{"compound": "Sr3Sn5S12", "space_group": "Ia-3d", "method": "r²SCAN+rVV10", "enthalpy of formation [eV atom⁻¹]": -1.08}
{"compound": "AlVO4", "space_group": "P-1", "method": "r2SCAN meta-GGA", "enthalpy of formation [eV atom⁻¹]": -2.86}